Simulation summary

HSE06 ΔSCF on r²SCAN+rVV10 geometries run on amorphous InGaZnO4 with a surface OH density of 6.9 nm⁻², surface Zn atom (bonded to 4 O; 2.6 Å below the adsorbate-free surface's top heavy atom) beside the adsorbed product of the step O-ZrCl3* + H2O → O-ZrCl2(OH)* + HCl (earlier: ZrCl4 binds at O-H and loses Cl as HCl), adsorbed at a surface density of 0.86 × 10¹⁴ per cm² (remark: its lab check passed, but had no case like this; one small patch, and a learned potential made the glass; the surface is metastable, as it has a lower form; its calibration, in a metal, may not carry over; the product may have lower forms) finished: Zn 2p3/2 XPS binding energy referred to the vacuum level of the surface before adsorption and calibrated to a single measured peak = 1025.99 eV
RPBE ΔSCF on r²SCAN+rVV10 geometries run on bare (110)-oriented molybdenum surface, Zn atom (bonded to 4 Mo of the surface) of the adsorbed product of the step ZnEt* → Zn* + Et* (earlier: ZnEt2 dissociates at its bond to Et), adsorbed at a surface density of 0.89 × 10¹⁴ per cm² (remark: its lab check passed, but had no case like this; its calibration, in a metal, may not carry over; the product may have lower forms) finished: Zn 2p3/2 XPS peak position on a Fermi-referenced binding-energy scale calibrated with one measured line = 1021.14 eV
r²SCAN ΔSCF on r²SCAN+rVV10 geometries run on (0001)-oriented wurtzite-phase ZnO, surface-hydroxylated to 5.6 bridging OH groups/nm², Zn atom (in HOZn; bonded to O, and to 2 O of the surface) of the adsorbed product of the step O-ZnEt* + H2O → O-Zn(OH)* + C2H6 (earlier: ZnEt2 binds at O-H and loses Et as C2H6), adsorbed at a surface density of 0.92 × 10¹⁴ per cm² (remark: its lab check passed, but had no case like this; the slab has an unscreened polarization field; the slab's own field lowers the top's lines by roughly 0.2 eV against the substrate's; its calibration, in a metal, may not carry over; the product may have lower forms) finished: Zn 2p3/2 XPS binding energy referred to the vacuum level of the surface before adsorption and calibrated to a single measured peak = 1025.05 eV
RPBE ΔSCF on r²SCAN+rVV10 geometries run on gaseous dimethylzinc (ZnMe2), Zn atom (bonded to 2 C), one molecule in free space (remark: its lab check passed, but lacked some of these elements; its calibration, in a metal, may not carry over) finished: vacuum-referenced Zn 2p3/2 core-level binding energy calibrated against one experimental peak = 1028.56 eV
r²SCAN ΔSCF on r²SCAN+rVV10 geometries run on β-Si3N4 (0001) with surface densities of 6.0 nm⁻² for NH2 and 6.0 nm⁻² for NH, Zn atom (bonded to 2 C, and to N of the surface) of intact adsorbed ZnEt2, adsorbed at a surface density of 0.67 × 10¹⁴ per cm² (remark: its lab check passed, but had no case like this; its calibration, in a metal, may not carry over) finished: Zn 2p3/2 XPS binding energy referred to the vacuum level of the surface before adsorption and calibrated to a single measured peak = 1025.39 eV
HSE06 ΔSCF on r²SCAN+rVV10 geometries run on bare zinc-blende ZnS(110), surface Zn atom (bonded to 4 S; 2.0 Å below the surface's top heavy atom; one of 6 alike) (remark: its lab check passed, but had no case like this; its calibration, in a metal, may not carry over) finished: vacuum-referenced Zn 2p3/2 core-level binding energy calibrated against one experimental peak = 1027.33 eV